Crystal	Case	Method	Remark	Energy of the transition state relative to the neutral dangling bond alone, H2 in the gas and an electron at the conduction edge of Si [eV]
a Si dangling bond (backed by two O and one Si) near the interface of SiO2 on Si(001) (model 2)	0.9 Å into the amorphous SiO2 from interface 1, total charge -1, reaction: Si-H + H in a bond of the channel → bare Si + H2	HSE	one path at one site in one model; the bonds that change differ from those named; an end point may not be fully relaxed; more than one step, with one saddle converged; this method missed its lab check	1.27